Calculated properties

G0W0 with spin-orbit coupling gives AlGeSiTe (space group P-3m1) a theoretical band gap Eg of 1.44 eV.
r2SCAN gives Ba5YbIn4F24 (space group P4/m) a theoretical band gap Eg of 0.00 eV.
r2SCAN+rVV10 predicts that TiTa2O7 (space group P2_1/c) (spin-paired calculation) has a theoretical band gap Eg of 2.57 eV.
r2SCAN+rVV10 gives LaY4BiO10 (space group P-1) (spin-paired calculation) a theoretical band gap Eg of 1.50 eV.